Simulation summary

RbSeO4F (space group P-1)
functional: SevenNet-l3i5 (machine-learned potential)
lowest optical-branch frequency at the BZ center (negative for an imaginary mode): 35.35 cm⁻¹

Cr3Si-type PtNb3
functional: HSE06
computed Eg: 0.00 eV
experimental value: band gap 0 eV (A15, a metal, no gap)